Simulation summary

crystal	space group	theory	remark	energy of formation [eV/atom]	experiment
Pb3Zr2SnO9	Pm, no. 6	DFT (r2SCAN)	-	-2.38	-
Ir3Pb	Pm-3m, no. 221	AM05	-	0.47	-
Nb3Ga2	P4/mbm, no. 127	RPBE	doubtful: it includes the strain energy of another functional's geometry	-0.34	-
Ca6SiGeO2	Imm2	DFT-PBE	-	-1.52	-
ordered In0.2Ga0.8As	I-4, no. 82	DFT-PBEsol	-	-0.29	-
NbMnCo3Cu3	P-4m2, no. 115	DFT-PBE	doubtful: it includes the strain energy of another functional's geometry	0.06	-
HfTaSi	Ima2	DFT-PBEsol	-	-0.69	-
Ga2Al2N3P	Pmm2	DFT (LDA)	-	-0.89	-
MgCu4O5	R-3m	DFT-PBEsol	doubtful	-0.95	-
InAl2AsBi2	Cm, no. 8	PET-MAD-S 1.6 (machine-learned potential)	-	-0.16	-
ordered Al0.75In0.25N	Cmmm, no. 65	DFT (LDA)	-	-1.10	-
2H-SnS2	P-3m1, no. 164	PBE+D3(BJ)	-	-0.53	formation enthalpy = -40 kcal/mol (berndtite)